DFT results

When a two-dimensional structure of Sn3S2Se4 (strained -0.8% along both in-plane axes) is calculated with PBEsol+SOC (remark: doubtful), the EA is 5.08 eV.